Simulation summary

- MnFePtNi5 (Amm2): v2-sregTM magnetic moment 1.3 μB per atom
- YCuO$_3$ (Pm$\bar{3}$m, cubic): TPSS density of states within about 0.2 eV of the Fermi level 0.205 states/eV per atom
- V4WC4N (R-3m): TM (remark: doubtful: it includes the strain energy of another functional's geometry) formation energy -0.5 eV per atom
- fcc Fe, -1.5% uniaxial strain along [110]: MS-B86bl magnetic moment 2.6 μB per atom; vs experimental value: Fe (fcc, Fm-3m): saturation moment per atom = 2.5 μB (film, metastable fcc, epitaxial, high-spin, lattice constant 3.65 A)
- Ru3Co2 (I4/mmm), -1.2% uniaxial strain along [001]: HSEsol theoretical band gap 0.0 eV
- tetragonal MnRh$_2$Sb: SevenNet-0 (machine-learned potential) (remark: doubtful: it relaxed to a cell whose proportions differ from the given one's by over 8%) volume 16 Å³ per atom
- LiSc$_2$OsO$_6$ (P2$_1$/c, monoclinic), +1% biaxial strain in the (001) plane: DFT-PBEsol largest spin moment on one atom 1.955 μB, energy relative to the unstrained cell 1.468 meV/atom, mean in-plane stress, positive in tension 2.354 GPa
- ZrNbGe$_2$ (P$\bar{6}$m2, hexagonal), at 5 GPa: PBEsol+SOC theoretical band gap 0.0 eV